Calculated properties

SCAN predicts that monoclinic InGa4Al3N8 in #6 has a theoretical largest energy gap near the Fermi level of 2.339 eV and a theoretical HOMO-LUMO energy gap ΔEHL of 2.339 eV. B1WC predicts that RaS2 in C2/c has a theoretical largest energy gap near the Fermi level of 2.878 eV and a theoretical HOMO-LUMO energy gap ΔEHL of 2.878 eV.